r2SCAN+rVV10 predicts that ordered GeSe₀.₈₇₅S₀.₁₂₅ in P1̄, #2 has an enthalpy of formation of -0.2 eV atom⁻¹.
DFT-r2SCAN predicts that Ba₂ZnO₃ in C2/c, #15 has an enthalpy of formation of -2.5 eV atom⁻¹.